Calculated properties

compound  system  theory  remark  result
beta-SiC  H–B defect pair (H_i–B_Si), ground-state configuration in each charge state  hybrid DFT (HSE06)  not checked against measurements  relaxation volume of the defect with charge 0 -1.4 Å3; biaxial strain coefficient of the formation energy, (001) plane, tensile strain positive, charge state q = 0 27 meV/%; dE_f/dε for uniaxial stress ∥ [110] (ε > 0 in tension, q = 0, min. over orientations) -45 meV/%; rate of change of the formation energy with uniaxial-stress tensile strain along [110], q = 0, highest value over orientations 73 meV/%
thermal ALD of Ir on Ir(111) from Ir(cod)Cp, then chd  doses: 10 Pa for 2 s then 100 Pa for 10 s, with 5 s purges, chd: 1,3-cyclohexadiene, cod: 1,5-cyclooctadiene  a mean-field microkinetic model on rev-vdW-DF2 (worse than guessing on published processes)  this model missed its lab check; the model has no sink for the precursor's carbon, so any that stays limits growth; no growth of Ir; that may be false, as this functional puts deposition too far uphill  net Ir GPC at 100 °C 0.00 atoms/nm²; net Ir GPC at 200 °C 0.00 atoms/nm²
gas-phase negative ion formation via e⁻ + GeBr4 → GeBr3⁻ + Br  -  CCSD(T)//ωB97X-D3(BJ)  not checked against measurements  0 K thermochemical threshold energy -0.78 eV
a-HfO2 with a surface OH coverage of 6.7 per nm²  reaction butanal → butanal* (bound by its C and its O), simulation cell cross-section 1.19 nm²  HSE06-D3(BJ)//r2SCAN+rVV10  not checked against measurements; one patch of a glass that a learned potential made  adsorbed-product state energy with respect to the isolated reactants -0.95 eV